DFT results

Ga4SbAs3 [P-43m] by PBE => average volume per atom 25.3 Å^3/atom